{"compound": "B2 RhGa", "space_group": "Pm-3m", "system": "electrons", "method": "r²SCAN with spin–orbit coupling", "remark": "The undoped crystal's own electrons and holes change the coefficient by 10 μV/K or more up to 10²¹ per cm³ at 300 K, up to 10²¹ at 600 K and up to 10²¹ at 900 K, and the second set's often at heavier doping and lower temperature too. Those values hang on the overlap, and on giving electrons and holes the same relaxation time. HSE06 gives these bands no gap", "Seebeck coefficient at 900 K and a carrier concentration of 1e+18 cm⁻³ [uV/K]": -14, "Seebeck coefficient at 900 K and a carrier concentration of 1e+19 cm⁻³ [uV/K]": -14, "Seebeck coefficient at 900 K and a carrier concentration of 1e+20 cm⁻³ [uV/K]": -14, "Seebeck coefficient at 900 K and a carrier concentration of 1e+21 cm⁻³ [uV/K]": -15}
{"compound": "Ba₄CaF₁₀", "space_group": "I4/m", "system": "holes", "method": "HSE06 with spin–orbit coupling", "remark": "The holes are so heavy that they may hop rather than move in bands, which the calculation assumes", "Seebeck coefficient at 900 K and a carrier concentration of 1e+18 cm⁻³ [uV/K]": 912, "Seebeck coefficient at 900 K and a carrier concentration of 1e+19 cm⁻³ [uV/K]": 715, "Seebeck coefficient at 900 K and a carrier concentration of 1e+20 cm⁻³ [uV/K]": 516, "Seebeck coefficient at 900 K and a carrier concentration of 1e+21 cm⁻³ [uV/K]": 318}
{"compound": "hexagonal lanthana", "space_group": "P3̄m1", "system": "holes", "method": "HSE06 with spin–orbit coupling", "Seebeck coefficient at 900 K and a carrier concentration of 1e+18 cm⁻³ [uV/K]": 879, "Seebeck coefficient at 900 K and a carrier concentration of 1e+19 cm⁻³ [uV/K]": 681, "Seebeck coefficient at 900 K and a carrier concentration of 1e+20 cm⁻³ [uV/K]": 483, "Seebeck coefficient at 900 K and a carrier concentration of 1e+21 cm⁻³ [uV/K]": 285}
{"compound": "AgBi3O2(PO4)2", "space_group": "P1", "system": "electrons", "method": "HSE06 with spin–orbit coupling", "Seebeck coefficient at 900 K and a carrier concentration of 1e+18 cm⁻³ [uV/K]": -728, "Seebeck coefficient at 900 K and a carrier concentration of 1e+19 cm⁻³ [uV/K]": -529, "Seebeck coefficient at 900 K and a carrier concentration of 1e+20 cm⁻³ [uV/K]": -332, "Seebeck coefficient at 900 K and a carrier concentration of 1e+21 cm⁻³ [uV/K]": -138}
{"compound": "Cu₂HgGeSe₂S₂", "space_group": "Fmm2", "system": "electrons as charge carriers", "method": "HSE06 with spin–orbit coupling", "Seebeck coefficient at 900 K and a carrier concentration of 1e+18 cm⁻³ [uV/K]": -369, "Seebeck coefficient at 900 K and a carrier concentration of 1e+19 cm⁻³ [uV/K]": -201, "Seebeck coefficient at 900 K and a carrier concentration of 1e+20 cm⁻³ [uV/K]": -103}
{"compound": "TaSeO₅", "space_group": "P1", "system": "electrons as charge carriers", "method": "HSE06 with spin–orbit coupling", "Seebeck coefficient at 900 K and a carrier concentration of 1e+18 cm⁻³ [uV/K]": -709, "Seebeck coefficient at 900 K and a carrier concentration of 1e+19 cm⁻³ [uV/K]": -510, "Seebeck coefficient at 900 K and a carrier concentration of 1e+20 cm⁻³ [uV/K]": -314, "Seebeck coefficient at 900 K and a carrier concentration of 1e+21 cm⁻³ [uV/K]": -131}
{"compound": "NbFeSb (niobium iron antimonide)", "space_group": "F4̄3m", "system": "electrons as charge carriers", "method": "HSE06 with spin–orbit coupling", "Seebeck coefficient at 900 K and a carrier concentration of 1e+18 cm⁻³ [uV/K]": -604, "Seebeck coefficient at 900 K and a carrier concentration of 1e+19 cm⁻³ [uV/K]": -414, "Seebeck coefficient at 900 K and a carrier concentration of 1e+20 cm⁻³ [uV/K]": -226, "Seebeck coefficient at 900 K and a carrier concentration of 1e+21 cm⁻³ [uV/K]": -103}
{"compound": "In4SnS8", "space_group": "R3m", "system": "electrons", "method": "r²SCAN with spin–orbit coupling", "remark": "The undoped crystal's own electrons and holes change the coefficient by 10 μV/K or more up to 10¹⁸ per cm³ at 900 K, and the second set's often at heavier doping and lower temperature too. Those values hang on the gap, and on giving electrons and holes the same relaxation time. r2SCAN usually makes a gap too narrow. HSE06 gives these bands a gap of 1.26 eV", "Seebeck coefficient at 900 K and a carrier concentration of 1e+18 cm⁻³ [uV/K]": -337, "Seebeck coefficient at 900 K and a carrier concentration of 1e+19 cm⁻³ [uV/K]": -222, "Seebeck coefficient at 900 K and a carrier concentration of 1e+20 cm⁻³ [uV/K]": -85}
{"compound": "SrCa₂BN₃", "space_group": "P4/mmm", "system": "electrons as charge carriers", "method": "r²SCAN with spin–orbit coupling", "remark": "The undoped crystal's own electrons and holes change the coefficient by 10 μV/K or more up to 10¹⁸ per cm³ at 600 K and up to 10¹⁹ at 900 K, and the second set's often at heavier doping and lower temperature too. Those values hang on the gap, and on giving electrons and holes the same relaxation time. r2SCAN usually makes a gap too narrow. HSE06 gives these bands a gap of 0.87 eV", "Seebeck coefficient at 900 K and a carrier concentration of 1e+18 cm⁻³ [uV/K]": -105, "Seebeck coefficient at 900 K and a carrier concentration of 1e+19 cm⁻³ [uV/K]": -234, "Seebeck coefficient at 900 K and a carrier concentration of 1e+20 cm⁻³ [uV/K]": -149}
{"compound": "TlAlF4", "space_group": "I4/mcm", "system": "holes", "method": "HSE06 with spin–orbit coupling", "Seebeck coefficient at 900 K and a carrier concentration of 1e+18 cm⁻³ [uV/K]": 810, "Seebeck coefficient at 900 K and a carrier concentration of 1e+19 cm⁻³ [uV/K]": 612, "Seebeck coefficient at 900 K and a carrier concentration of 1e+20 cm⁻³ [uV/K]": 414, "Seebeck coefficient at 900 K and a carrier concentration of 1e+21 cm⁻³ [uV/K]": 215}
{"compound": "TiSiO4", "space_group": "F-43m", "system": "holes", "method": "r²SCAN with spin–orbit coupling", "Seebeck coefficient at 900 K and a carrier concentration of 1e+18 cm⁻³ [uV/K]": 848, "Seebeck coefficient at 900 K and a carrier concentration of 1e+19 cm⁻³ [uV/K]": 650, "Seebeck coefficient at 900 K and a carrier concentration of 1e+20 cm⁻³ [uV/K]": 451, "Seebeck coefficient at 900 K and a carrier concentration of 1e+21 cm⁻³ [uV/K]": 252}
{"compound": "HgAu₂F₈", "space_group": "P4/mcc", "system": "electrons as charge carriers", "method": "r²SCAN with spin–orbit coupling", "Seebeck coefficient at 900 K and a carrier concentration of 1e+18 cm⁻³ [uV/K]": -685, "Seebeck coefficient at 900 K and a carrier concentration of 1e+19 cm⁻³ [uV/K]": -487, "Seebeck coefficient at 900 K and a carrier concentration of 1e+20 cm⁻³ [uV/K]": -292, "Seebeck coefficient at 900 K and a carrier concentration of 1e+21 cm⁻³ [uV/K]": -113}
{"compound": "CsGa₇", "space_group": "R3̄m", "system": "holes", "method": "HSE06 with spin–orbit coupling", "Seebeck coefficient at 900 K and a carrier concentration of 1e+18 cm⁻³ [uV/K]": -48, "Seebeck coefficient at 900 K and a carrier concentration of 1e+19 cm⁻³ [uV/K]": -48, "Seebeck coefficient at 900 K and a carrier concentration of 1e+20 cm⁻³ [uV/K]": -48, "Seebeck coefficient at 900 K and a carrier concentration of 1e+21 cm⁻³ [uV/K]": 2}
{"compound": "BaNpO4(OH)·H2O", "space_group": "P-1", "system": "holes", "method": "HSE06 with spin–orbit coupling", "Seebeck coefficient at 900 K and a carrier concentration of 1e+18 cm⁻³ [uV/K]": 772, "Seebeck coefficient at 900 K and a carrier concentration of 1e+19 cm⁻³ [uV/K]": 574, "Seebeck coefficient at 900 K and a carrier concentration of 1e+20 cm⁻³ [uV/K]": 376, "Seebeck coefficient at 900 K and a carrier concentration of 1e+21 cm⁻³ [uV/K]": 178}
{"compound": "LiBa₂Si₃", "space_group": "Fddd", "system": "holes", "method": "r²SCAN with spin–orbit coupling", "remark": "The undoped crystal's own electrons and holes change the coefficient by 10 μV/K or more up to 10¹⁹ per cm³ at 300 K, up to 10²⁰ at 600 K and up to 10²¹ at 900 K, and the second set's often at heavier doping and lower temperature too. Those values, of which some even have their sign reversed, hang on the gap, and on giving electrons and holes the same relaxation time. r2SCAN usually makes a gap too narrow. HSE06 gives these bands a gap of 0.35 eV", "Seebeck coefficient at 900 K and a carrier concentration of 1e+18 cm⁻³ [uV/K]": -69, "Seebeck coefficient at 900 K and a carrier concentration of 1e+19 cm⁻³ [uV/K]": -62, "Seebeck coefficient at 900 K and a carrier concentration of 1e+20 cm⁻³ [uV/K]": 15, "Seebeck coefficient at 900 K and a carrier concentration of 1e+21 cm⁻³ [uV/K]": 110}
{"compound": "BaCO₃ (barium carbonate)", "space_group": "Pmmn", "system": "electrons as charge carriers", "method": "HSE06 with spin–orbit coupling", "Seebeck coefficient at 900 K and a carrier concentration of 1e+18 cm⁻³ [uV/K]": -859, "Seebeck coefficient at 900 K and a carrier concentration of 1e+19 cm⁻³ [uV/K]": -660, "Seebeck coefficient at 900 K and a carrier concentration of 1e+20 cm⁻³ [uV/K]": -462, "Seebeck coefficient at 900 K and a carrier concentration of 1e+21 cm⁻³ [uV/K]": -264}
{"compound": "Hg₂GeSe₄", "space_group": "I4̄", "system": "electrons as charge carriers", "method": "HSE06 with spin–orbit coupling", "Seebeck coefficient at 900 K and a carrier concentration of 1e+18 cm⁻³ [uV/K]": -370, "Seebeck coefficient at 900 K and a carrier concentration of 1e+19 cm⁻³ [uV/K]": -187, "Seebeck coefficient at 900 K and a carrier concentration of 1e+20 cm⁻³ [uV/K]": -71}
{"compound": "LiNb₃O₈ (lithium triniobate)", "space_group": "Cmcm", "system": "holes", "method": "r²SCAN with spin–orbit coupling", "remark": "The holes are so heavy that they may hop rather than move in bands, which the calculation assumes", "Seebeck coefficient at 900 K and a carrier concentration of 1e+18 cm⁻³ [uV/K]": 822, "Seebeck coefficient at 900 K and a carrier concentration of 1e+19 cm⁻³ [uV/K]": 624, "Seebeck coefficient at 900 K and a carrier concentration of 1e+20 cm⁻³ [uV/K]": 425, "Seebeck coefficient at 900 K and a carrier concentration of 1e+21 cm⁻³ [uV/K]": 226}
{"compound": "La₃RhO₆", "space_group": "R3̄", "system": "holes", "method": "r²SCAN with spin–orbit coupling", "remark": "The undoped crystal's own electrons and holes change the coefficient by 10 μV/K or more up to 10¹⁸ per cm³ at 900 K, and the second set's often at heavier doping and lower temperature too. Those values hang on the gap, and on giving electrons and holes the same relaxation time. r2SCAN usually makes a gap too narrow. HSE06 gives these bands a gap of 3.23 eV; The holes are so heavy that they may hop rather than move in bands, which the calculation assumes", "Seebeck coefficient at 900 K and a carrier concentration of 1e+18 cm⁻³ [uV/K]": 748, "Seebeck coefficient at 900 K and a carrier concentration of 1e+19 cm⁻³ [uV/K]": 626, "Seebeck coefficient at 900 K and a carrier concentration of 1e+20 cm⁻³ [uV/K]": 428, "Seebeck coefficient at 900 K and a carrier concentration of 1e+21 cm⁻³ [uV/K]": 231}
{"compound": "NH4BPO4F", "space_group": "P213", "system": "electrons", "method": "HSE06 with spin–orbit coupling", "Seebeck coefficient at 900 K and a carrier concentration of 1e+18 cm⁻³ [uV/K]": -563, "Seebeck coefficient at 900 K and a carrier concentration of 1e+19 cm⁻³ [uV/K]": -366, "Seebeck coefficient at 900 K and a carrier concentration of 1e+20 cm⁻³ [uV/K]": -180}
{"compound": "MgHfN₂", "space_group": "I4₁/amd", "system": "electrons as charge carriers", "method": "HSE06 with spin–orbit coupling", "Seebeck coefficient at 900 K and a carrier concentration of 1e+18 cm⁻³ [uV/K]": -506, "Seebeck coefficient at 900 K and a carrier concentration of 1e+19 cm⁻³ [uV/K]": -310, "Seebeck coefficient at 900 K and a carrier concentration of 1e+20 cm⁻³ [uV/K]": -134}
{"compound": "AgHgPS₄", "space_group": "Pc", "system": "electrons as charge carriers", "method": "HSE06 with spin–orbit coupling", "Seebeck coefficient at 900 K and a carrier concentration of 1e+18 cm⁻³ [uV/K]": -505, "Seebeck coefficient at 900 K and a carrier concentration of 1e+19 cm⁻³ [uV/K]": -310, "Seebeck coefficient at 900 K and a carrier concentration of 1e+20 cm⁻³ [uV/K]": -146, "Seebeck coefficient at 900 K and a carrier concentration of 1e+21 cm⁻³ [uV/K]": -75}
{"compound": "BaB₁₂H₁₂ (barium dodecahydro-closo-dodecaborate)", "space_group": "P31c", "system": "holes", "method": "r²SCAN with spin–orbit coupling", "remark": "The holes are so heavy that they may hop rather than move in bands, which the calculation assumes", "Seebeck coefficient at 900 K and a carrier concentration of 1e+18 cm⁻³ [uV/K]": 893, "Seebeck coefficient at 900 K and a carrier concentration of 1e+19 cm⁻³ [uV/K]": 695, "Seebeck coefficient at 900 K and a carrier concentration of 1e+20 cm⁻³ [uV/K]": 496, "Seebeck coefficient at 900 K and a carrier concentration of 1e+21 cm⁻³ [uV/K]": 299}
{"compound": "4H-silicon carbide", "space_group": "P6₃mc", "system": "electrons as charge carriers", "method": "r²SCAN with spin–orbit coupling", "Seebeck coefficient at 900 K and a carrier concentration of 1e+18 cm⁻³ [uV/K]": -646, "Seebeck coefficient at 900 K and a carrier concentration of 1e+19 cm⁻³ [uV/K]": -449, "Seebeck coefficient at 900 K and a carrier concentration of 1e+20 cm⁻³ [uV/K]": -262, "Seebeck coefficient at 900 K and a carrier concentration of 1e+21 cm⁻³ [uV/K]": -116}
{"compound": "BaTeF₆", "space_group": "Fdd2", "system": "holes", "method": "r²SCAN with spin–orbit coupling", "remark": "The holes are so heavy that they may hop rather than move in bands, which the calculation assumes", "Seebeck coefficient at 900 K and a carrier concentration of 1e+18 cm⁻³ [uV/K]": 846, "Seebeck coefficient at 900 K and a carrier concentration of 1e+19 cm⁻³ [uV/K]": 648, "Seebeck coefficient at 900 K and a carrier concentration of 1e+20 cm⁻³ [uV/K]": 449, "Seebeck coefficient at 900 K and a carrier concentration of 1e+21 cm⁻³ [uV/K]": 250}
{"compound": "Ba₂VO₂F₅", "space_group": "P1̄", "system": "holes", "method": "HSE06 with spin–orbit coupling", "remark": "The holes are so heavy that they may hop rather than move in bands, which the calculation assumes", "Seebeck coefficient at 900 K and a carrier concentration of 1e+18 cm⁻³ [uV/K]": 803, "Seebeck coefficient at 900 K and a carrier concentration of 1e+19 cm⁻³ [uV/K]": 605, "Seebeck coefficient at 900 K and a carrier concentration of 1e+20 cm⁻³ [uV/K]": 406, "Seebeck coefficient at 900 K and a carrier concentration of 1e+21 cm⁻³ [uV/K]": 205}
{"compound": "Pd₃PtS₄", "space_group": "P4₂/m", "system": "electrons as charge carriers", "method": "r²SCAN with spin–orbit coupling", "remark": "The undoped crystal's own electrons and holes change the coefficient by 10 μV/K or more up to 10¹⁹ per cm³ at 300 K, up to 10²⁰ at 600 K and up to 10²⁰ at 900 K, and the second set's often at heavier doping and lower temperature too. Those values hang on the gap, and on giving electrons and holes the same relaxation time. r2SCAN usually makes a gap too narrow. HSE06 gives these bands a gap of 0.76 eV", "Seebeck coefficient at 900 K and a carrier concentration of 1e+18 cm⁻³ [uV/K]": -46, "Seebeck coefficient at 900 K and a carrier concentration of 1e+19 cm⁻³ [uV/K]": -54, "Seebeck coefficient at 900 K and a carrier concentration of 1e+20 cm⁻³ [uV/K]": -114, "Seebeck coefficient at 900 K and a carrier concentration of 1e+21 cm⁻³ [uV/K]": -104}
{"compound": "RbYS₂", "space_group": "R3̄m", "system": "electrons as charge carriers", "method": "r²SCAN with spin–orbit coupling", "Seebeck coefficient at 900 K and a carrier concentration of 1e+18 cm⁻³ [uV/K]": -681, "Seebeck coefficient at 900 K and a carrier concentration of 1e+19 cm⁻³ [uV/K]": -483, "Seebeck coefficient at 900 K and a carrier concentration of 1e+20 cm⁻³ [uV/K]": -288, "Seebeck coefficient at 900 K and a carrier concentration of 1e+21 cm⁻³ [uV/K]": -118}
{"compound": "KCrO3Cl", "space_group": "P21/c", "system": "holes", "method": "r²SCAN with spin–orbit coupling", "remark": "The holes are so heavy that they may hop rather than move in bands, which the calculation assumes", "Seebeck coefficient at 900 K and a carrier concentration of 1e+18 cm⁻³ [uV/K]": 823, "Seebeck coefficient at 900 K and a carrier concentration of 1e+19 cm⁻³ [uV/K]": 625, "Seebeck coefficient at 900 K and a carrier concentration of 1e+20 cm⁻³ [uV/K]": 426, "Seebeck coefficient at 900 K and a carrier concentration of 1e+21 cm⁻³ [uV/K]": 225}
{"compound": "monazite-type strontium selenate", "system": "holes", "method": "HSE06 with spin–orbit coupling", "remark": "The holes are so heavy that they may hop rather than move in bands, which the calculation assumes", "Seebeck coefficient at 900 K and a carrier concentration of 1e+18 cm⁻³ [uV/K]": 860, "Seebeck coefficient at 900 K and a carrier concentration of 1e+19 cm⁻³ [uV/K]": 661, "Seebeck coefficient at 900 K and a carrier concentration of 1e+20 cm⁻³ [uV/K]": 463, "Seebeck coefficient at 900 K and a carrier concentration of 1e+21 cm⁻³ [uV/K]": 265}
{"compound": "Sr₂AgCuO₄", "space_group": "P4/mmm", "system": "electrons as charge carriers", "method": "r²SCAN with spin–orbit coupling", "remark": "The undoped crystal's own electrons and holes change the coefficient by 10 μV/K or more up to 10²¹ per cm³ at 300 K, up to 10²¹ at 600 K and up to 10²¹ at 900 K, and the second set's often at heavier doping and lower temperature too. Those values, of which some even have their sign reversed, hang on the overlap, and on giving electrons and holes the same relaxation time. r2SCAN can close a real gap. HSE06 gives these bands no gap", "Seebeck coefficient at 900 K and a carrier concentration of 1e+18 cm⁻³ [uV/K]": 18, "Seebeck coefficient at 900 K and a carrier concentration of 1e+19 cm⁻³ [uV/K]": 18, "Seebeck coefficient at 900 K and a carrier concentration of 1e+20 cm⁻³ [uV/K]": 18, "Seebeck coefficient at 900 K and a carrier concentration of 1e+21 cm⁻³ [uV/K]": 19}
{"compound": "SmCuP₂", "space_group": "I4/mmm", "system": "electrons as charge carriers", "method": "r²SCAN with spin–orbit coupling", "remark": "The undoped crystal's own electrons and holes change the coefficient by 10 μV/K or more up to 10²¹ per cm³ at 300 K, up to 10²¹ at 600 K and up to 10²¹ at 900 K, and the second set's often at heavier doping and lower temperature too. Those values, of which some even have their sign reversed, hang on the overlap, and on giving electrons and holes the same relaxation time. r2SCAN can close a real gap. In the DFT code and without spin-orbit coupling, HSE06 gives these bands no gap", "Seebeck coefficient at 900 K and a carrier concentration of 1e+18 cm⁻³ [uV/K]": -9, "Seebeck coefficient at 900 K and a carrier concentration of 1e+19 cm⁻³ [uV/K]": -9, "Seebeck coefficient at 900 K and a carrier concentration of 1e+20 cm⁻³ [uV/K]": -8, "Seebeck coefficient at 900 K and a carrier concentration of 1e+21 cm⁻³ [uV/K]": 0}